Simulation summary

## reaction AlH(Me-amd)* → AlH* + Me-amd* on Al-terminated NiAl(100), Me-amd: N,N'-dimethylacetamidinate
harmonic transition-state theory on rev-vdW-DF2 results
remark: this method missed its lab check on barriers
log₁₀ of the forward rate constant kf (s⁻¹) at 200 °C: 6.7
log₁₀ of the forward rate constant kf (s⁻¹) at 300 °C: 8.0
log₁₀ of the forward rate constant kf (s⁻¹) at 400 °C: 8.9
log10 of the backward rate constant in site⁻¹ s⁻¹ at 300 °C and unit coverages: 5.2

## a-In–Ga–Zn–O with cation ratio In:Ga:Zn = 1:2:1, O atom (neighbours Ga at 1.83 Å (which has 4 O), Zn at 1.97 Å (5 O), In at 2.05 Å (5 O); 3.6 Å from the defect) at an O vacancy (charge 0; the missing O was bonded to 2 Ga and 2 Zn; nearest metals Ga at 1.3 Å, Zn at 1.8 Å, Zn at 2.0 Å, Ga at 2.4 Å and Ga at 3.2 Å)
LAK ΔSCF on r2SCAN geometries results
remark: not checked against measurements; a learned potential made the glass; includes a lasting rearrangement of the glass
O 1s core-level binding energy shift relative to the O average in the defect-free film: 0.22 eV

## rearranged form of bare C54-TiSi2(001), after adsorbing 0.6 Br per nm², reaction 1/2 Br2(g) → Br(surface), 1.57 nm² cell
r2SCAN+rVV10 results
remark: not checked against measurements; a rebuilt layer, which a real surface needn't reach
integral reaction energy at this coverage, averaged from zero coverage: -2.56 eV

## reaction Ru(dmpd)2* → Ru(dmpd)* + dmpd* on Ru(10-15) precovered with 1.2 dmpd per nm², 1.69 nm² cell, dmpd: 2,4-dimethylpentadienyl
harmonic transition-state theory on r2SCAN+rVV10//rev-vdW-DF2 results
remark: the same calculation in rev-vdW-DF2 missed its lab check on clean surfaces' barriers; an adsorbed state may be short-lived; a lower path may have been missed; the saddle is mainly another motion than the bond's breaking; may be too fast, as any rise to the separated fragments isn't counted; DFT didn't follow the whole path
log₁₀ of the forward rate constant kf (s⁻¹) at 200 °C: 9.1
log₁₀ of the forward rate constant kf (s⁻¹) at 300 °C: 9.9
log₁₀ of the forward rate constant kf (s⁻¹) at 400 °C: 10.5

## Si-Si cleavage reaction between F⁻(aq) and the Si(SiH3)(OH)2-SiH3 cluster model of silicon, 1 M etchant, 2 more waters treated explicitly, associative channel
DLPNO-CCSD(T)/CBS//B3LYP-D4 plus ωB97M-V/SMD solvation results
remark: this method missed its lab check
G_rel of the reactant complex (RC) at 25 °C, with the infinitely separated reactants set to zero: 2.0 kJ/mol
Gibbs energy of activation Δ‡G for TS1 measured from the isolated reactants (formation of the Si-F bond, 25 °C): 35.7 kJ/mol
relative free energy ΔG of the adduct IM1 at 25 °C (separated reactants taken as zero): 17.6 kJ/mol
Gibbs free energy of TS2 (Si–Si bond cleavage) relative to the separated reactants at 25 °C: 33.6 kJ/mol
G_rel of intermediate 2 after bond scission and attachment of a new group to the center (25 °C, reference: separated reactants): 10.4 kJ/mol
TS3 free energy referenced to the free reactants (H transfer, 25 °C): 12.6 kJ/mol

## amorphous In-Ga-Zn oxide (In:Ga:Zn = 1:1:4), Zn atom (bonded to 5 O; 3.80 Å from the defect) at interstitial H (charge -1; as a hydroxyl; nearest metals Zn at 2.5 Å, Zn at 2.5 Å, Zn at 2.5 Å, Zn at 2.8 Å and Ga at 3.2 Å)
r2SCAN results
remark: such values missed their lab check; a learned potential made the glass; it may ionize in a larger cell; metals trap two of the electrons, and in HSE06 such forms are almost never as stable as charge +1
⁶⁷Zn C_Q: 17.6 MHz
EFG asymmetry parameter η: 0.39

## amorphous In-Zn-O with In:Zn = 1:2, O atom (bonded to 1 In and 3 Zn; 3.81 Å from the defect) at an O vacancy (charge +2; the missing O was bonded to 2 In and 2 Zn; nearest metals In at 2.4 Å, In at 2.4 Å, Zn at 2.5 Å, Zn at 2.5 Å and Zn at 2.8 Å)
r2SCAN results
remark: such values missed their lab check; a learned potential made the glass; includes a lasting rearrangement of the glass
¹⁷O quadrupole coupling C_Q (eQV_zz/h): -2.10 MHz
EFG asymmetry parameter η: 0.70

## wurtzite GaN (space group P63mc), V_N–Ge_Ga, M_tot = 0 μ_B at q = +2, M_tot = 1 μ_B at q = +1, metastable state at q = +1
HSE06 results
remark: the pair isn't bound at some charges; such barriers missed their lab check, and real ones can be far lower
Marcus barrier for electron capture in charge state +2: 0.01 eV
classical barrier for hole capture at charge state +1 (configuration-coordinate diagram): 1.03 eV
Marcus barrier for valence-band hole capture by the +1 charge state: 0.72 eV

## O vacancy with 2 N in place of 2 O beside it near the interface of amorphous HfO2 on amorphous In2O3, 1.0 Å from interface 1 on the amorphous HfO2 side
HISS results
remark: one site in one model; a lower structure may be missing; involves a charge at which two N have bonded as N2 or its anion; the defect moves or rebonds away from this site; an unsure charge correction; its depth differs with its charge; not checked against measurements
defect passivation energy versus isolated N2 and O2 molecules, negative if exothermic, EF at mid-gap of amorphous In2O3: 0.82 eV

## rutile TiO2 (space group P42/mnm), Ru on Ti's site, net spin 2 μB at charge 0 and 1 μB at charge -1
DD-r2SCAN results
remark: depends on the cell's size; such values missed their lab check
Franck–Condon energy EFC in final charge state 0, from the ground-state geometry of initial charge state -1: 0.70 eV
Huang–Rhys S of the final charge state 0 after a vertical transition at the geometry of charge state -1: 13
effective phonon energy ħΩ in charge state 0, along the 0/-1 configuration coordinate: 45 meV
Franck–Condon energy EFC in final charge state -1, from the ground-state geometry of initial charge state 0: 0.67 eV
Huang–Rhys S of the final charge state -1 after a vertical transition at the geometry of charge state 0: 12
effective phonon energy ħΩ in charge state -1, along the 0/-1 configuration coordinate: 44 meV

## an extra La atom in hydrogenated amorphous silicon carbonitride (SiCN:H) with 21% H, charge +2, Fermi level at mid-gap, mean over cells' lowest sites
r2SCAN+rVV10 on r2SCAN geometries results
remark: not checked against measurements; the glass is a bond-switching model; the guest binds to a flaw of the glass in some cells; the glass settled further in some cells; charge or spin leaves the guest in some cells
E_sol (ref. bulk La): -2.37 eV
solution energy relative to an isolated La atom: -6.58 eV

## hydroxylated α-Al2O3(1-102), with 4.1 terminal OH and 4.1 bridging OH per nm², band of the bend of OH bonded to three Al (the highest in wavenumber of 4 such; 3 modes per cell) at the reacting site after the step O-H* + HfCl4 → O-HfCl3* + HCl, 1.2 nm² cell
rev-vdW-DF2 results
remark: not checked against measurements; the product may have lower forms
surface-normal component of the infrared intensity per cell: 23 km/mol

## gas-phase ion-pair formation e⁻ + Mo(NtBu)(NMe2)2 → Mo(NtBu)(NMe2)⁻ + NMe2⁺ (rearranged) + e⁻
B2GP-PLYP-D3(BJ)//ωB97X-D3(BJ) results
remark: not checked against measurements; a ground state's spin is unsure; spin-contaminated
thermodynamic threshold energy at 0 K: 8.42 eV

## a-In–Ga–Zn–O with cation ratio In:Ga:Zn = 5:1:6, O atom (bonded to 3 In and 1 Zn; 3.69 Å from the defect) at two interstitial H from a split H2 (charge 0; as one H on metal and a hydroxyl; the metals nearest to either H are Zn at 1.7 Å, Zn at 1.8 Å, In at 2.7 Å, Zn at 2.7 Å and Zn at 2.7 Å)
LAK on r2SCAN geometries results
remark: such values missed their lab check; a learned potential made the glass
¹⁷O quadrupole coupling C_Q (eQV_zz/h): 2.92 MHz

## zincblende AlAs (space group F-43m), Si_Al–O_As, charge 0, C3v symmetry, local vibrational mode: the 4th highest of 8, 2-fold degenerate, in a phonon gap
r2SCAN results
proportion of the vibrational mode's kinetic energy carried by an Al neighbour 1.90 Å away from the O of the defect (3rd greatest share of 3 such neighbours): 0.04
mode kinetic energy fraction on As at 2.45 Å from the defect Si atom (higher value of 2 such neighbors): 0.02
kinetic energy distribution (KED) fraction for the more weakly contributing of 2 As atoms located 2.45 Å from the defect Si: 0.02
fraction of the mode's kinetic energy on a nearby As atom: 0.02

## C2H5 adsorbed on Mo(110) already carrying 3.6 PF3 adsorbates per square nanometre, 1.12 nm² surface supercell
rev-vdW-DF2 results
total net Bader charge summed over the adsorbate atoms: -0.39 e
change in surface work function after adsorption: -0.17 eV
top harmonic vibrational frequency of the adsorbed species: 3052 1/cm

## bare RuAl(110) surface, ordered monolayer of the thiol C12H23F3S (R-SH → RS* + ½ H2, R = 12,12,12-trifluorododecyl), coverage 3.19 molecules nm⁻², 2 per surface cell
rev-vdW-DF2 results
remark: not checked against measurements; r2SCAN+rVV10's magnetism here may be an artefact
energy change per molecule on reaction of the gas with the uncoated surface (negative if energy is released): -3.07 eV
area-normalised energy of reaction between the uncoated substrate and the vapour (negative when exothermic): -9.8 eV/nm²
work function of the bare surface: 4.95 eV

## second transition state in the aqueous cleavage of the Ge-O bond of GeH(GeH3)2-OH (a cluster model of germanium) by OH⁻, 3 further explicit waters, etchant at 1 mol/L, associative path; at this point: Ge-O breaks and H transfer
B3LYP-D4/C-PCM results
Ge–O_LG distance (LG: leaving group): 2.731 angstrom
absolute value of the imaginary frequency: 852 1/cm

## Ti (space group P63/mmc), Ti vacancy at the top of the slip by 1/3[-12-10] on (10-10)
RPBE on r2SCAN geometries results
remark: not checked against measurements; the defect leaves one of the sites that were tried; this method finds another magnetic state
E_seg at the site nearest the fault plane, negative for binding: -0.555 eV

## bare (110)-oriented tantalum surface, surface Ta atom (bonded to H and 10 Ta; 0.1 Å below the adsorbate-free surface's top heavy atom) beside reacted AlMe3 (split into C2H5Al (on Ta), H (on Ta) and CH3 (on Ta)), surface coverage 0.81 nm⁻²
r2SCAN on r2SCAN+rVV10 geometries results
remark: other products may be lower
ground-state q_Bader(Ta): 0.15 e
Bader atomic charge q(Ta) in the core-hole final state, hole charge counted: -0.57 e

## monoclinic As2Se3 (space group P21/c), interstitial Cr, in the growth that favours it most, with chemical potentials relative to the elements of -1.8 eV for Cr
r2SCAN+rVV10 with HSE06 band edges results
remark: a lower state may be missing; not converged with the cell's size; not checked against measurements
defect formation energy of the 0 charge state for EF at the valence band edge: 2.52 eV

## wurtzite Zn0.67Mg0.33O doped with Ga (8.33% of cation sites), charge-compensated by cation vacancies (4.17% of cation sites), fully relaxed, single Zn26Mg16Ga4O48 SQS
HSE06 results
remark: not checked against measurements
a-axis length: 3.257 angstrom
c: 5.132 angstrom

## beta-Ga2O3 (space group C2/m), Ti_Ga–F_O, charge +1, spin 1/2, on the O site with 3 Ga at a mean 1.91 Å and the Ga site with 6 O at a mean 2.00 Å, about C1 symmetry, nucleus: O with 2 Ga at 1.83 to 1.93 Å and 1 Ti at 1.99 Å, 1.99 Å from the atom with the most spin
PBEsol on HSE06 geometries results
¹⁷O isotropic hyperfine coupling constant: 1.50 MHz
¹⁷O anisotropic hfi parameter (A∥ − a)/2: -2.44 MHz
¹⁷O NQCC: -3.65 MHz
N↑ − N↓ in the atom's Voronoi cell: 0.018 electrons

## As dangling bond (backed by two Ga) with Se in place of the As near the interface of Al2O3 on As-terminated GaAs(001), interface 1 (Al2O3 on the upper As-terminated GaAs(001) face), 0.7 Å into the GaAs
r2SCAN results
remark: one site in one model; shallow levels aren't counted
stable charge state q for EF anywhere in the GaAs band gap: 0.00 e